First-principles data

Formula  System  Functional  Remark  Result
bare (111)-oriented gold surface  ordered monolayer of the thiol C11H24OS (R-SH → RS* + ½ H2, R = 11-hydroxyundecyl)  rev-vdW-DF2  this kind of calculation missed its lab check; without the metal adatoms that real thiolates bind; without the herringbone reconstruction  most stable coverage by energy per molecule (among 3.92, 4.58 and 5.49) 4.58 molecules/nm²
bare monoclinic ZrO2(001)  ordered monolayer of the amine C18H39N (R-NH2 → RNH2*, R = octadecyl)  optB88-vdW on rev-vdW-DF2 geometries  this kind of calculation missed its lab check; at one density or more, includes a rearrangement of the surface  molecular surface concentration (2.48 or 3.73, whichever has the lower energy per molecule) 3.73 molecules/nm²
uncoated NiAl(110) substrate  ordered monolayer of the sulfonic acid C12H26O3S (R-SO3H → RSO3* + ½ H2, R = dodecyl)  optB88-vdW on rev-vdW-DF2 geometries  this kind of calculation missed its lab check  molecular surface concentration (3.46 or 4.33, whichever has the lower energy per molecule) 4.33 molecules/nm²
bare (110)-oriented tantalum surface  ordered monolayer of the phosphonic acid C8H19O3P (R-PO(OH)2 → RPO3* + H2, R = octyl)  optB88-vdW on rev-vdW-DF2 geometries  this kind of calculation missed its lab check  most stable coverage by energy per molecule (among 3.72, 4.35 and 5.21) 3.72 molecules/nm²